Simulation summary

Task: estimate the r2SCAN result for Sc5Ni4Si6 (Immm).
Answer: shear modulus 85.1 GPa, elastic modulus (E) 211 GPa, Poisson's ratio ν 0.24, mass density 4.57 g/cc, bulk modulus of elasticity 133 GPa and universal anisotropy 0.05

Q: What does r²SCAN shifted to the HSE06 gap give for YCuSe2 (P1)?
A: The calculated onset–gap separation (E_onset − E_gap) is 0.66 eV, the optical absorption edge at 10 μm⁻¹ (direct transitions only) is 2.70 eV, the direct absorption coefficient at 589 nm is 0.48 per μm and the ideal solar conversion efficiency of a 0.5 micron thick PV cell without phonon-assisted absorption is 13.2 %.